{"formula": "CoV3", "sg": "Pm-3n, no. 223", "xc": "r2SCAN", "DOS within ~0.2 eV of EF [states/eV per atom]": 0.651}
{"formula": "LaSnPb2", "sg": "P4/mmm", "xc": "PBEsol", "isotropic aggregate VS [km s⁻¹]": 1.647, "Debye temperature from elastic constants [K]": 179.8}
{"formula": "Ga2V", "sg": "P6/mmm, no. 191", "xc": "PBEsol", "DOS within ~0.2 eV of EF [states/eV per atom]": 0.705, "⟨vF⟩ [10⁵ m/s]": 2.778, "elastic stiffness coefficient c11 [GPa]": 152.3, "elastic stiffness coefficient c12 [GPa]": 165.7, "elastic stiffness coefficient c13 [GPa]": 80.17, "elastic stiffness coefficient c33 [GPa]": 284.9}
{"formula": "NiAs-type NiTe", "xc": "PBEsol", "bulk elastic modulus [GPa]": 119, "experimental value": "bulk modulus = 103 GPa"}
{"formula": "PdHfSi", "sg": "F-43m, no. 216", "xc": "PBEsol", "ΔHf [eV atom⁻¹]": -0.8}
{"formula": "SnSi5", "sg": "I-4m2, no. 119", "case": "-3% biaxial strain in the (001) plane", "xc": "LDA", "strain energy per atom [meV/atom]": 19.26, "average of the two in-plane principal stresses (tension taken as positive) [GPa]": -4.826}
{"formula": "TiBaF6", "sg": "R-3m, no. 166", "case": "on the lattice of BaGeF6", "xc": "r2SCAN", "isotropic shear modulus μ (Hill approximation) [GPa]": 32.12, "Young's modulus (Voigt–Reuss–Hill average) [GPa]": 84.19, "elastic stiffness coefficient c11 [GPa]": 131.6, "elastic stiffness coefficient c12 [GPa]": 54.32, "elastic stiffness coefficient c13 [GPa]": 35.28}
{"formula": "L12 AuCu3", "sg": "Pm-3m", "case": "at 12 GPa", "xc": "SCAN", "theoretical band gap [eV]": 0.0, "experimental value": "AuCu3 (Pm-3m) at ambient pressure: band gap = 0 eV (a metal, no gap)"}